r2SCAN+rVV10 predicts that an isolated slab with 6 metal-atom layers built from bulk P42/nmc ZrO₂ in the (110) orientation (indexed on a 3.6 × 3.6 × 5.2 Å cell, with 1 HF taken up on each face per 26 Å² cell) (remark: not checked against measurements) has an energy of the crystal that it was cut from relative to the bulk monoclinic (P21/c) phase of 60.9 meV per cation.

PBEsol on r2SCAN+rVV10 geometries predicts that an isolated slab with 6 metal-atom layers built from bulk P42/nmc HfO₂ in the (001) orientation (indexed on a 3.6 × 3.6 × 5.2 Å cell, with 4 H2O taken up on each face per 25 Å² cell) (remark: not checked against measurements) has an energy of the crystal that it was cut from relative to the bulk monoclinic (P21/c) phase of 134.8 meV per cation.